At the r2SCAN level, YAuGa3 (space group I4mm) shows an unscreened Drude plasma frequency ħω_p of 4.25 eV, a lowest principal unscreened plasma frequency of 2.64 eV, a lowest plasmon energy ħω_pl of 13.82 eV, a −ε_1/ε_2 at 633 nm of 0.09, a solar absorptivity of the opaque material of 39 % and a visible light transmittance of a 10 nm film of 15 %.

At the r2SCAN level, V2Mn3Ge2 (space group R3m) shows an unscreened Drude plasma frequency ħω_p of 3.01 eV, a lowest plasmon energy ħω_pl of 16.66 eV, a solar absorptivity of the opaque material of 49 %, a visible light transmittance of a 10 nm film of 20 %, an energy width ΔE of the hyperbolic window of 0.00 eV and an interband ε_2 averaged over 800–2500 nm of 24.

According to r2SCAN, BaMgRu2Ge2 (space group P4mm) has an unscreened Drude plasma frequency ħω_p of 2.08 eV, a lowest principal unscreened plasma frequency of 1.82 eV, a lowest plasmon energy ħω_pl of 13.15 eV, a solar absorptivity of the opaque material of 55 %, a visible light transmittance of a 10 nm film of 31 % and an energy width ΔE of the hyperbolic window of 0.00 eV.

According to r2SCAN, Ca₂IrCuGa (space group Imm2, No. 44) has an unscreened Drude plasma frequency ħω_p of 4.34 eV, a lowest principal unscreened plasma frequency of 2.77 eV, a lowest plasmon energy ħω_pl of 11.85 eV, a solar absorptivity of the opaque material of 43 %, a visible light transmittance of a 10 nm film of 36 % and an energy width ΔE of the hyperbolic window of 0.00 eV.

At the r2SCAN level, Ba₂Ga₄Al (space group P2₁/m, No. 11) shows an unscreened Drude plasma frequency ħω_p of 2.63 eV, a lowest principal unscreened plasma frequency of 1.94 eV, a lowest plasmon energy ħω_pl of 11.31 eV, a solar absorptivity of the opaque material of 41 %, a visible light transmittance of a 10 nm film of 16 % and an energy width ΔE of the hyperbolic window of 0.00 eV.

According to r2SCAN, ScFeCo₂C (space group P4/mmm, No. 123) has an unscreened Drude plasma frequency ħω_p of 1.55 eV, a lowest principal unscreened plasma frequency of 1.10 eV, a lowest plasmon energy ħω_pl of 11.18 eV, a solar absorptivity of the opaque material of 48 %, a visible light transmittance of a 10 nm film of 23 % and an energy width ΔE of the hyperbolic window of 0.00 eV.

According to r2SCAN, Y3Ir3Si (space group C2/m) has an unscreened Drude plasma frequency ħω_p of 2.73 eV, a lowest principal unscreened plasma frequency of 1.76 eV, a lowest plasmon energy ħω_pl of 15.10 eV, a −ε_1/ε_2 at 633 nm of 0.05, a solar absorptivity of the opaque material of 43 % and a visible light transmittance of a 10 nm film of 22 %.

At the r2SCAN level, LaIr₂GaGe (space group P4/nmm, No. 129) shows an unscreened Drude plasma frequency ħω_p of 4.01 eV, a lowest principal unscreened plasma frequency of 3.21 eV, a lowest plasmon energy ħω_pl of 14.39 eV, a solar absorptivity of the opaque material of 46 %, a visible light transmittance of a 10 nm film of 24 % and an energy width ΔE of the hyperbolic window of 0.00 eV.

At the r2SCAN level, La₂Ru₂Si₂B (space group C2/m, No. 12) shows an unscreened Drude plasma frequency ħω_p of 2.63 eV, a lowest principal unscreened plasma frequency of 1.82 eV, a lowest plasmon energy ħω_pl of 14.90 eV, a solar absorptivity of the opaque material of 54 %, a visible light transmittance of a 10 nm film of 28 % and an energy width ΔE of the hyperbolic window of 0.00 eV.

According to r2SCAN, MnCoPdAl (space group F-43m, No. 216) has an unscreened Drude plasma frequency ħω_p of 5.74 eV, a lowest plasmon energy ħω_pl of 15.79 eV, a solar absorptivity of the opaque material of 46 %, a visible light transmittance of a 10 nm film of 23 % and an interband ε_2 averaged over 800–2500 nm of 5.3.

At the r2SCAN level, Ce₆Mg₂₃Ge (space group Fm-3m, No. 225) shows an unscreened Drude plasma frequency ħω_p of 2.02 eV, a lowest plasmon energy ħω_pl of 11.20 eV, a −ε_1/ε_2 at 633 nm of 0.39, a solar absorptivity of the opaque material of 34 %, a visible light transmittance of a 10 nm film of 24 % and an interband ε_2 averaged over 800–2500 nm of 54.

At the r2SCAN level, HfAg3Zn12 (space group P4/mmm) shows an unscreened Drude plasma frequency ħω_p of 5.77 eV, a lowest principal unscreened plasma frequency of 3.59 eV, a lowest plasmon energy ħω_pl of 12.31 eV, a −ε_1/ε_2 at 633 nm of 0.60, a solar absorptivity of the opaque material of 26 % and a visible light transmittance of a 10 nm film of 15 %.

According to r2SCAN, Mg₃Ag₁₂Al (space group P4/mmm, No. 123) has an unscreened Drude plasma frequency ħω_p of 7.83 eV, a lowest principal unscreened plasma frequency of 7.53 eV, a lowest plasmon energy ħω_pl of 7.31 eV, a −ε_1/ε_2 at 633 nm of 8.3, a solar absorptivity of the opaque material of 14 % and a visible light transmittance of a 10 nm film of 58 %.

At the r²SCAN+rVV10 level, Ba₂RhGa (space group R3m, No. 160) shows an unscreened Drude plasma frequency ħω_p of 2.32 eV, a lowest principal unscreened plasma frequency of 1.64 eV, a lowest plasmon energy ħω_pl of 5.70 eV, a −ε_1/ε_2 at 633 nm of 0.06, a solar absorptivity of the opaque material of 47 % and a visible light transmittance of a 10 nm film of 36 %.

According to r2SCAN, AuSn (space group P2₁/m, No. 11) has an unscreened Drude plasma frequency ħω_p of 8.50 eV, a lowest principal unscreened plasma frequency of 7.95 eV, a lowest plasmon energy ħω_pl of 10.53 eV, a −ε_1/ε_2 at 633 nm of 1.4, a solar absorptivity of the opaque material of 18 % and a visible light transmittance of a 10 nm film of 19 %.

According to r2SCAN, YIrGa₃ (space group Pm-3m, No. 221) has an unscreened Drude plasma frequency ħω_p of 2.99 eV, a lowest plasmon energy ħω_pl of 15.38 eV, a solar absorptivity of the opaque material of 47 %, a visible light transmittance of a 10 nm film of 23 % and an interband ε_2 averaged over 800–2500 nm of 31.